DFT results

rev-vdW-DF2 gives the dissociation step *CCHCHC(O)CHC → *CHCHC + *CCHCO on the (10-15) facet of Ru a d(C–C) at the saddle point for the bond being cleaved of 1.92 Å, a magnitude of the imaginary frequency at the transition state in the rigid-slab approximation of 439 cm^-1, a net atomic Bader charges summed over the adsorbate in the transition state of -1.56 e and an E_ZPE(TS) − E_ZPE(IS) of -0.09 eV. rev-vdW-DF2 predicts that the reaction CCHCHCCHC* → CHCCHCHC* + C* on Rh(111) precovered with 4.0 CO per nm² (1.01 nm² surface supercell) has a d(C–C) at the saddle point for the bond being cleaved of 2.13 Å, a magnitude of the imaginary frequency at the transition state in the rigid-slab approximation of 314 cm^-1, a net atomic Bader charges summed over the adsorbate in the transition state of -0.57 e and an E_ZPE(TS) − E_ZPE(IS) of -0.06 eV. rev-vdW-DF2 gives the dissociation step *CHCCH → *CHC + *CH on the (111) facet of Ir a d(C–C) at the saddle point for the bond being cleaved of 1.96 Å, a magnitude of the imaginary frequency at the transition state in the rigid-slab approximation of 617 cm^-1, a net atomic Bader charges summed over the adsorbate in the transition state of -0.61 e and an E_ZPE(TS) − E_ZPE(IS) of -0.08 eV.